Calculated properties

Crystal, Symmetry, Case, Method, Result, lab value
cubic double perovskite barium zinc tungstate, -, "uniaxially strained by +2.4% along [110], zero transverse strain", WC, directionally averaged hole effective mass (harmonic mean) 1.562 mₑ; strain energy per atom 5.301 meV/atom; uniaxial tensile stress (negative in compression) 5.259 GPa, -
GaHg, P213, +2% uniaxial strain along [001], GGA-PBE, mean atomic volume 23.2 A^3/atom, -
MgReSbBi, I4/mmm, under an applied pressure of 2 GPa, PET-OMAD-S (machine-learned potential), mean atomic volume 21.3 A^3/atom, -
orthorhombic LaBCO, -, under an applied pressure of 10 GPa, r²SCAN, distance from O to its farthest first-shell neighbor 1.942 Å; ΔV/V0 -6.630 %, -
AlGa5N4As2, P3m1, [0001]–[1-100] shear strain: +1.5%, GGA-PBEsol, strain energy per atom 0.410 meV/atom; τ 0.628 GPa, -
Pd3FeMn2, Cmmm, [100]–[001] shear strain: +1.8%, LAK, computed electronic band gap 0.00 eV, -
Pb4Cu8Gd3, P6_3mc, -, PBE+U, enthalpy of formation -0.14 eV atom⁻¹, -
MgCdS2, R3m, -1.5% biaxial strain in the (10-10) plane, MACE-MPA-0 (machine-learned potential), strain energy per atom 2.514 meV/atom; mean in-plane normal stress in the tension-positive convention -1.081 GPa, -
Ni4SiGe3, Pm, (001) plane strained biaxially by +2%, r²SCAN, D(E) averaged from about 0.2 eV below to about 0.2 eV above EF 0.272 states/eV per atom; strain energy per atom 7.815 meV/atom; mean in-plane normal stress in the tension-positive convention 4.712 GPa, -
Sr2HfPbO6, P4/mmm, -, GGA-PBEsol, enthalpy of formation -2.53 eV atom⁻¹, -
LiNa2SbO4, P-6m2, (0001) plane strained biaxially by +1%, MACE-MPA-0 (machine-learned potential), mean atomic volume 13.6 A^3/atom, -
Ge3Si3N8, C2, uniaxial [001] strain of -4.5%, GGA-PBEsol, average electron effective mass 0.41 mₑ, -
SnGeSTe, R3m, [1-100]–[0001] shear strain: +2.25%, r2SCAN+rVV10, average electron effective mass 0.18 mₑ, -
W2VN3, Amm2, [010]–[100] shear strain: +6.75%, r²SCAN, mean nearest-neighbour distance 2.095 Å; shortest center-to-vertex distance in the N coordination polyhedron 2.076 Å; distance from N to its farthest first-shell neighbor 2.234 Å, -
AlGa2As3, Imm2, -, GFN1-xTB (tight binding), mean atomic volume 23.2 A^3/atom, -
rock-salt AlAs, Fm-3m, -, GGA-PBEsol, D(E) averaged from about 0.2 eV below to about 0.2 eV above EF 0.395 states/eV per atom; mean Fermi velocity ⟨vF⟩ 7.545 10⁵ m/s; polycrystalline shear modulus in the Voigt-Reuss-Hill approximation 35.56 GPa; Young's modulus E in the Hill approximation 94.26 GPa; relative energy vs. the sphalerite-type polymorph 199.0 meV/atom, "AlAs (F-43m): shear modulus 44 GPa, Young's modulus 116 GPa"